Simulation summary

We ran r²SCAN on La2Co2Ge in C2/c and found that its occupation n_5d per La atom is 2.3, its mean energy of the filled lanthanum 5d states measured from the Fermi level is -2.19 eV, its occupation n_4f per La atom is 0.2, its mean energy of the filled lanthanum 4f states measured from the Fermi level is -1.43 eV, its occupation n_3d per Co atom is 7.8 and its mean energy of the filled cobalt 3d states measured from the Fermi level is -1.84 eV.
We ran HSE06 on Hg3TaSe2F6 in C2/m and found that its calculated band gap is 0.55 eV.
When Ca<sub>2</sub>Rh<sub>3</sub>PdGa<sub>4</sub> in P-4m2, no. 115 is calculated with r²SCAN, the L* (CIELAB colour) is 82, the a* is 0.00, the b* (CIELAB color) is 5 and the C* is 5.
When Sc<sub>2</sub>Ti<sub>3</sub>TaN<sub>6</sub> in C2/m, no. 12 is calculated with r²SCAN, the shear modulus G is 192 GPa, the elastic modulus is 468 GPa, the Poisson ratio is 0.22, the calculated density is 6.77 g cm⁻³, the bulk modulus B is 276 GPa and the elastic anisotropy index Aᵁ is 0.09.
We ran r²SCAN on YMg2Pd5 in I4/mmm and found that its cell volume per atom is 16.4 Å^3/atom.
When Rb2Ra2O3 in C2/m is calculated with r²SCAN+rVV10 shifted to the HSE06 gap, the refractive index for 589 nm light polarised parallel to the b-axis is 2.01, the refractive index n at 33° from [100] (λ = 589 nm) is 2.02 and the n at 589 nm along the indicatrix axis 45° from the crystallographic c axis is 2.27.
When Sr2CaBi2Cu2O8 in I4/mmm is calculated with r²SCAN+rVV10, the formation energy is -1.89 eV atom⁻¹.
When kieserite-type MgSeO<sub>4</sub>·H<sub>2</sub>O in C2/c, no. 15 is calculated with r²SCAN, the mean atoms-in-molecules (AIM) basin volume for Mg is 4.7 Å3, the mean atoms-in-molecules (AIM) basin volume for H is 1.7 Å3, the mean atoms-in-molecules (AIM) basin volume for Se is 7.9 Å3 and the mean atoms-in-molecules (AIM) basin volume for O is 16.1 Å3.
When Au3GaSi in Cmcm is calculated with r²SCAN, the average Bader charge of Au is -0.62 e, the average Bader charge of Ga is 0.71 e and the average Bader charge of Si is 1.15 e.
When Nb3IBr7 in P3m1 is calculated with r²SCAN+rVV10, the effective mass of electrons in the (001) plane is 5.5 m_e and the electron effective mass along c is 15 m_e.
Experiment gives NbCr2 (Fd-3m) a formation enthalpy of -5 kcal/mol, or -0.072 eV/atom (298 K). When NbCr2 in P63/mmc is calculated with r²SCAN, the formation energy is 0.17 eV atom⁻¹.
When Ir<sub>2</sub>VIn in P4/mmm, no. 123 is calculated with r²SCAN + spin-orbit coupling, the iridium orbital moment m<sub>orb</sub> for S ∥ a is 0.020 μ_B, the vanadium orbital moment m<sub>orb</sub> for S ∥ a is 0.030 μ_B, the orbital magnetic moment of iridium with spins along c is -0.001 μ_B and the orbital magnetic moment of vanadium with spins along c is 0.046 μ_B.
We ran HSE06 on Ca2ScPaN4 in P2/m and found that its calculated smallest valence-to-conduction band separation at the same k-point is 2.22 eV, its calculated E<sub>g</sub>^SOC is 1.92 eV and its calculated smallest direct gap including spin–orbit coupling (SOC) is 2.08 eV.
When Ca<sub>2</sub>Ru<sub>2</sub>Si<sub>2</sub>C in C2/m, no. 12 is calculated with r²SCAN, the intraband plasma frequency is 3.57 eV, the root-mean-square Fermi velocity is 4.79 ×10⁵ m/s, the product of electrical resistivity ρ and carrier mean free path λ is 20.2 ×10⁻¹⁶ Ω m², the minimum plasma energy ħω_p is 2.02 eV, the ω<sub>p</sub>,max is 4.30 eV and the electrical resistivity times electron mean free path (ρ·λ) for transport along the best axis is 13.9 ×10⁻¹⁶ Ω m².
We ran r²SCAN on cubic TbH<sub>2</sub> and found that its unscreened Drude plasma energy is 4.76 eV, its lowest plasmon energy is 1.68 eV, its interband absorption edge is 2.10 eV, its spectral width of the transmission window above the plasmon is 0.42 eV, its absorptance averaged over the solar spectrum in the opaque limit is 49 % and its T<sub>lum</sub> (film thickness 10 nm) is 73 %.
We ran r²SCAN on Zr<sub>8</sub>CuAl<sub>2</sub> in P4/mmm, no. 123 and found that its reflectivity (450 nm) is 53 %, its reflectivity (550 nm) is 59 %, its reflectivity (633 nm) is 58 % and its reflectivity (650 nm) is 58 %.